{"compound": "monoclinic hafnium oxide", "system": "(Nb_{Hf}–Zr_{Hf}) defect complex, charge -1, spin 1, about C1 symmetry, nucleus: O with 3 Hf at 2.13 to 2.21 Å and 1 Nb at 2.22 Å, 2.22 Å from the atom with the most spin", "method": "PBEsol on HSE06 geometries", "¹⁷O isotropic hyperfine coupling constant [MHz]": 2.14, "anisotropic ¹⁷O hyperfine coupling constant b (A∥ = a + 2b) [MHz]": -1.84, "nuclear quadrupole coupling constant of ¹⁷O [MHz]": -0.82, "spin-up minus spin-down electron count in the atom's Voronoi cell [electrons]": 0.067}